* the gas-phase dissociative ionization e⁻ + Mo(NtBu)Me → MoMe⁺ + NtBu + 2 e⁻: PBE0-D3(BJ)//ωB97X-D3(BJ) (remark: not checked against measurements) thermochemical threshold energy at 0 K 11.36 eV
* grain boundary diffusion of C in bcc Mo along the Σ3(112)[11̄0] symmetric tilt boundary: r²SCAN (remark: this method missed its lab check) migration barrier of the interstitial C (along [1-10]) 2.00 eV, migration barrier of the interstitial C (along [11-1]) 2.21 eV
* initially bare Si(100), with buckled dimers (p(2×2)), after adsorbing 6.8 HF per nm², removal of one surface atom as SiF2(g), 1.18 nm² cell: RPBE//r²SCAN+rVV10 (remark: not checked against measurements; a rebuilt layer, which a real surface needn't reach; an upper bound) removal energy (at the easiest site found, with any ligands taken from the surface) 1.64 eV
* gas-phase dissociative ionization e⁻ + BMe(NMe2)2 → B(NMe2)2⁺ + CH3 + 2 e⁻: r²SCAN-D4//ωB97X-D3(BJ) (remark: not checked against measurements) thermochemical threshold energy at 0 K 9.00 eV
* Cu(111) (clean surface), reaction Hf(OtBu)4 → Hf(OtBu)3* + OtBu* (Hf(OtBu)4 = tetrakis(tert-butoxo)hafnium) at a full inhibitor layer of acetylacetone (enol) (bound by Hacac → C5H7O2* + ½ H2; 2.7 per nm²), less one molecule per cell,, surface cell area 1.48 nm², p = 10 Pa: transition-state theory on optB88-vdW//r²SCAN+rVV10 (remark: not checked against measurements; an unconfirmed saddle; the inhibitors move aside, over an unknown barrier; with estimated vibrations) Arrhenius activation energy of the reaction from the adsorbed state (250 °C) 0.62 eV, log10 of the rate constant of the reaction from the adsorbed state in s⁻¹ (250 °C) 6.7, log10 of the reaction probability per collision (250 °C) -2.3
* the reaction CH3OH* → CH2OH* + H* on Al/Sc-terminated Al3Sc(111): rev-vdW-DF2 (remark: this method missed its lab check) activation barrier from the adsorbed reactant 1.47 eV, energy of the transition state relative to the gas-phase reactant 0.58 eV
* a-InGaZnO (In:Ga:Zn = 2:1:2), Ga atom (neighbours O at 1.89, 1.90, 1.93 and 1.96 Å; H at 1.74 Å; nearest metal Zn at 2.78 Å; 1.74 Å from the defect) at interstitial H (charge -1; as H on metal; nearest metals Ga at 1.7 Å, Ga at 1.8 Å, In at 2.7 Å, Zn at 3.0 Å and Ga at 3.3 Å): r²SCAN (remark: such values missed their lab check; a learned potential made the glass; usually not the lowest form at this charge) quadrupole coupling C_Q of ⁷¹Ga 20.5 MHz, field-gradient asymmetry η 0.57
* tetragonal KCu₄S₃ in P4/mmm, after r2SCAN structural relaxation: HSE06 + Boltzmann transport with a constant mean free path (remark: the same calculation in r2SCAN missed its lab check; so anisotropic that a polycrystal's value can lie far from the mean) apparent carrier density from the size of the mean Hall coefficient at 295 K 0.655 ×10²² cm⁻³, Hall mobility at 295 K per nm of mean free path 3.15 cm²/(V s)
* single water molecule incorporated molecularly or as two hydroxyl groups in amorphous indium gallium zinc oxide (In:Ga:Zn = 4:1:1), mean over sites beside voids, Fermi level at the conduction band minimum, against water vapour: HSE (remark: a learned potential made the glass; not checked against measurements, and a related check on crystals missed; without dispersion) formation energy (charge 0, as two hydroxyls) -1.16 eV, formation energy (charge 0, as a whole molecule) -0.48 eV
* bare monoclinic HfO2(-111), Br atom (bonded to Hf of the surface) of reacted HBr (split into Br (on Hf) and H (on O)), coverage 0.76 per nm²: HSE06 ΔSCF on r²SCAN+rVV10 geometries (remark: not checked against measurements; other products may be lower) core-level Br 3d5/2 binding-energy shift (relative to Br bonded to H in gaseous HBr) -3.65 eV
* near-interface N_O in an a-Al₂O₃/a-InGaZnO₄ stack, d_int = 2.7 Å (in a-InGaZnO₄, from interface #2): HSE (remark: one site in one model; includes a wider rearrangement of the stack; an unsure charge correction; this method missed its lab check) transition level above valence band of amorphous InGaZnO4 (+3/+2) 1.49 eV
* cleavage of the IrF–CO bond in gas-phase IrF(CO): PBE0-D3(BJ)//ωB97X-D3(BJ) (remark: not checked against measurements; includes a large, rough spin-orbit shift) bond dissociation energy at 0 K 3.06 eV
* gas-phase dissociative ionization e⁻ + Mn(EtCp) → Mn⁺ + EtCp + 2 e⁻: r²SCAN-D4//ωB97X-D3(BJ) (remark: not checked against measurements) thermochemical threshold energy at 0 K 9.72 eV
* B substituting for Si at the Σ9 (221)[1-10] symmetric tilt grain boundary in fluorite CoSi2, solute on the Si site 0.2 Å away from the interface plane, boundary area of 1.27 nm² per solute atom: r²SCAN (remark: not checked against measurements) segregation energy from a substitutional site in bulk CoSi2 (negative if bound) -1.03 eV
* aqueous cleavage of the Zn-O bond of Zn(OH)(H2O)2-OIn(OH)2(H2O) (a cluster model of an oxide of In, Ga, Zn or Sn, such as IGZO or ITO) by water, hydrolyzed in pure water, 3 more waters included explicitly: LC-ωPBE-D3(BJ)/SMD//B3LYP-D4 (remark: this method missed its lab check; includes the metal's uptake of water; the metal may hold too few waters; forms with a further bridge, which can be much lower, were left out) Gibbs energy of the reactant complex relative to the separated reactants (25 °C) -4.6 kJ/mol, Gibbs energy of the transition state relative to the separated reactants (Zn-O breaks, 25 °C) 33.6 kJ/mol, Gibbs energy of the product complex relative to the separated reactants (25 °C) 8.3 kJ/mol
* gaseous AsH2(NiPr2): PBE0-D3(BJ) shortest As-H distance (centre to ligand) 1.522 Å, longest As-H distance (centre to ligand) 1.538 Å, As-N distance (centre to ligand) 1.841 Å, intrinsic atomic orbital charge on the central As 0.35 e, Bader charge on the central As 1.06 e
* low quartz (silica), (N_{O}–N_{O}) defect complex, charge +1, spin 1/2, about C1 symmetry, nucleus: Si with 3 O at 1.58 to 1.61 Å and 1 N at 1.81 Å, 1.81 Å from the atom with the most spin: PBEsol on HSE06 geometries (remark: the isotropic part lacks core polarization) isotropic ²⁹Si hyperfine coupling a 10.4 MHz, axial ²⁹Si hyperfine coupling b (A∥ = a + 2b) -0.67 MHz
* bare Ru(0001) slab, surface Ru atom (bonded to 9 Ru, and to N of the adsorbate; level with the adsorbate-free surface's top heavy atom; one of 2 alike) beside the adsorbed product of the step Ta(NMe2)5 → Ta(NMe2)4* + NMe2*, surface coverage 0.99 nm⁻²: PBEsol ΔSCF on r²SCAN+rVV10 geometries (remark: its lab check passed, but had no case like this; the product may have lower forms) core-level Ru 3d5/2 binding energy (from the Fermi level, calibrated to one measured line) 279.84 eV, core-level Ru 3d5/2 binding-energy shift (relative to the substrate's own line) -0.15 eV
* gaseous SiCl2(OH), name: dichloro(hydroxo)silicon: ωB97M-V//ωB97X-D3(BJ) (remark: not checked against measurements) vertical ionization energy 8.75 eV, adiabatic ionization energy 7.39 eV, vertical electron affinity 1.52 eV, adiabatic electron affinity 2.69 eV, anion vertical detachment energy 3.65 eV
* 7.9 C atoms per nm² between two CsCl-type RuAl(110) crystals, stacking from bottom to top, close-packed rows parallel: LAK + Landauer transport (remark: the same calculation in r2SCAN missed its lab check on sharp joins of pure metals; an idealized interface; a lower structure may exist) specific resistance 1.78 fΩ m², mean electron reflection probability 70.7 %, Landauer conductance per area 0.3970 ×10¹⁵ S/m²
* SiGe (F-43m) with In on 6.25% of the Si sites (1.5×10²¹ cm⁻³), ordered alloy, periodic array of neutral dopants, at the undoped r2SCAN lattice, no spin-orbit coupling: TASK on r²SCAN geometries (remark: the same calculation in HSE06 missed its lab check) calculated change in the band gap (undoped host with as many holes in jellium) 0.035 eV, optical effective mass (undoped host with as many holes in jellium) 0.322 m_e, unscreened plasma energy (undoped host with as many holes in jellium) 2.50 eV
* substitutional Ta on the Zr site in freestanding 1T-ZrSe₂ monolayer: HSE (remark: a charge is only barely stable) most stable charge with Fermi level in mid gap 1 e, highest stable charge 1 e, lowest stable charge -1 e
* cubic nickel monoaluminide (NiAl) in Pm3̄m, under (123)[1̄1̄1] shear, all other stress components relaxed: r²SCAN strain normal to the plane (at 1.4% shear strain) 0.3 %, strain normal to the plane (at 3.5% shear strain) 0.7 %, strain normal to the plane (at 7% shear strain) 1.5 %, strain normal to the plane (at 10.5% shear strain) 2.3 %, strain normal to the plane (at 14% shear strain) 3.1 %, strain normal to the plane (at 17.5% shear strain) 3.9 %
* 4H-SiC in P63mc, Y on C's site, on the 2a site with 4 Si neighbours at a mean 1.89 Å, in the growth that favours it most, with chemical potentials relative to the elements of -1.62 eV for Y and -0.4 eV for C: r²SCAN with HSE06 band edges (remark: an unsure finite-size correction; not converged with the cell's size; not checked against measurements) formation energy with Fermi level at valence band top (charge +5) 5.44 eV
* cubic lithium (Li) in Fm3̄m: TASK (remark: not checked against measurements) product ρλ of resistivity and mean free path (constant mean free path) 9.64 ×10⁻¹⁶ Ω m²
* Cr3Si-type V₃As, after r2SCAN structural relaxation: GGA-PBEsol product ρλ of resistivity and mean free path (constant mean free path) 23.4 ×10⁻¹⁶ Ω m²
* β-silicon nitride, H_{N}, N site at Wyckoff 2c (3-fold axis), q = +2, without phonon–carrier scattering, defect density 1e20 cm⁻³, orientational average: r²SCAN + T-matrix and Boltzmann transport (remark: this method missed its lab check on dopants that give free carriers; the defect's scattering is probably a little low; this method makes the pure crystal's conductivity far too high; rough, as a distortion around the defect is nearly unstable) lattice thermal conductivity at 300 K (free paths limited by boundaries to 20 nm) 18.3 W/(m K), lattice thermal conductivity at 300 K (free paths limited by boundaries to 100 nm) 36.0 W/(m K), lattice thermal conductivity at 300 K (free paths limited by boundaries to 1000 nm) 63.6 W/(m K)
* regular Si-O bond near the interface of HfO2/SiO2 on Si0.75Ge0.25(001) strained to Si, 0.5 Å into the amorphous SiO2 from interface 1, the upper (001) face of Si0.75Ge0.25 against SiO2, total charge 0, reaction: Si-O + H2 → Si-H + H-O: HISS (remark: one path at one site in one model; may include a change elsewhere in the stack; not checked against measurements) reverse barrier 1.22 eV
* Pca2₁ Hf₀.₅Zr₀.₅O₂ with 6.25% La on cation sites, compensated by vacancies on 1.56% of O sites, biaxially strained (0%) (111) film, single Hf₁₅Zr₁₅La₂O₆₃ SQS, coherent polarization reversal through the tetragonal structure: r²SCAN (remark: the same calculation in r2SCAN+rVV10 missed its lab check; the tetragonal structure is distorted; real films switch at far lower fields) intrinsic coercive field from the path's steepest slope (forward) 17.4 MV/cm, intrinsic coercive field from the path's steepest slope (backward) 10.2 MV/cm
* peracetic acid oxidation of the Ge–Ge bond of the Ge model cluster GeH(GeH₃)F–GeH₃ in water, explicit solvation by 3 extra waters, 1 molar etchant, oxidation in more than one elementary step: PBE0-D3(BJ)/SMD//B3LYP-D4 (remark: this method missed its lab check; ωB97M-V's barriers for Ge and SiGe are far above those from measured etch rates) Gibbs energy barrier at 25 °C (largest rise from the reactants or any minimum reached first) 105.7 kJ/mol, log10 of the Eyring rate per bond in s⁻¹ (25 °C, 1 mol/L of etchant) -5.7
* clean Si(001)-(2×1), reaction SiH2Cl2(g) → SiHCl2* + H* (dissociative adsorption; SiHCl2 goes to the Si atom and H to the Ga atom) at the two atoms of one dimer (bare Si and bare Ga), 2.36 nm² slab cell: rev-vdW-DF2//r²SCAN+rVV10 (remark: r2SCAN+rVV10 missed its lab check on barriers) activation barrier (from the adsorbed state) 0.68 eV, transition-state energy (relative to the separated reactants) 0.21 eV, reverse barrier 1.58 eV, overall barrier (largest rise from any state to a later one) 0.68 eV
* alpha-gallium nitride, Niᵢ, charge +1, spin 1/2, about Cs symmetry, nucleus: Ga with 4 N at 1.93 to 1.95 Å, 3.84 Å from the atom with the most spin: HSE (remark: the isotropic part lacks core polarization) principal ⁶⁹Ga hyperfine value (smallest in size) -12.2 MHz, principal ⁶⁹Ga hyperfine value (middle in size) -12.8 MHz, principal ⁶⁹Ga hyperfine value (largest in size) -13.9 MHz